Simulation summary

Cu5Si2S7 in C2 by r²SCAN → plasma energy ħω_p 1.54 eV, RMS Fermi velocity 1.72 ×10⁵ m/s, resistivity–mean free path product (ρλ) 39.1 ×10⁻¹⁶ Ω m², ħω_p,min 1.14 eV, maximum Drude plasma frequency 1.78 eV, ρλ product along the best axis 28.3 ×10⁻¹⁶ Ω m²
Ti4FeIr3 in I4/mmm by r²SCAN → second-order elastic constant C11 319 GPa, second-order elastic constant C12 137 GPa, second-order elastic constant C13 190 GPa, second-order elastic constant C33 291 GPa, second-order elastic constant C44 91.1 GPa, second-order elastic constant C66 35.3 GPa
BaAg8In4 in I4/mmm by r²SCAN → Bader volume averaged over Ba sites 26.2 Å3, Bader volume averaged over Ag sites 21.3 Å3, Bader volume averaged over In sites 20.6 Å3
Na4Ga2S5 in P2_1/c by r²SCAN → cell volume per atom 22.0 Å³/atom